Simulation summary

r2SCAN+rVV10 gives antipolar orthorhombic (Pbca) Hf0.5Zr0.5O2 with N on 3.12% of the anion sites and compensating vacancies on 1.56% of the O sites (clamped to the polar phase's (001) plane at -2% biaxial strain, in its own lowest orientation, one quasi-random Hf16Zr16O61N2 cell) an average AIM (Bader) charge of Hf of 2.71 e, an average AIM (Bader) charge of Zr of 2.68 e, an average AIM (Bader) charge of O of -1.36 e and an average AIM (Bader) charge of N of -1.71 e.
r2SCAN+rVV10 predicts that non-polar orthorhombic (Pbcn) Hf0.5Zr0.5O2 (clamped to the polar phase's (011) plane at +2% biaxial strain, in its own lowest orientation, one quasi-random Hf16Zr16O64 cell) has an average AIM (Bader) charge of Hf of 2.74 e, an average AIM (Bader) charge of Zr of 2.71 e and an average AIM (Bader) charge of O of -1.36 e.